{"formula": "I abstraction from adsorbed SiI3N(C(CH3)(NCH3))(CH3), giving SiI2N(C(CH3)(NCH3))(CH3)* and I*, on Ni/Si-terminated NiSi(010) (axes b < a < c)", "xc": "rev-vdW-DF2", "Si-I distance in the transition state (breaking bond) [Å]": 2.69, "magnitude of the transition state's imaginary frequency (rigid slab) [cm-1]": 64, "net Bader charge on the adsorbate in the transition state [e]": -1.24, "zero-point correction to the forward barrier [eV]": -0.03}